DFT results

formula  system  method  remark  result
OH-terminated α-Al2O3(0001) with a bridging OH density of 15.3 nm⁻²  ordered monolayer of the silanetriol C12H12O3Si (O-H* + R-Si(OH)3 → O-Si(OH)2R* + H2O, R = biphenyl-4-yl), coverage 3.41 molecules nm⁻², 2 per surface cell  rev-vdW-DF2  not checked against measurements; the silanes aren't cross-linked  grafting energy per molecule from the vapour onto the ungrafted surface (favourable when negative) -0.78 eV; grafting energy per unit area from the vapour onto the ungrafted surface (negative = favourable) -2.7 eV/nm²
clean Cu(100)  ordered monolayer of the phosphonic acid C12H27O3P (R-PO(OH)2 → RPO3H* + ½ H2, R = dodecyl), coverage 5.26 molecules nm⁻², 2 per surface cell  optB88-vdW on rev-vdW-DF2 geometries  not checked against measurements; a proton has passed between the heads, so the equation gives their average form  grafting energy per molecule from the vapour onto the ungrafted surface (favourable when negative) -3.20 eV
bare monoclinic HfO2(001) substrate  ordered monolayer of the thiol C6H6S (R-SH → RS* + H*, R = phenyl, H* on a surface anion), coverage 2.53 molecules nm⁻², 2 per surface cell  optB88-vdW on rev-vdW-DF2 geometries  not checked against measurements; includes a rearrangement of the surface  grafting energy per molecule from the vapour onto the ungrafted surface (favourable when negative) -2.02 eV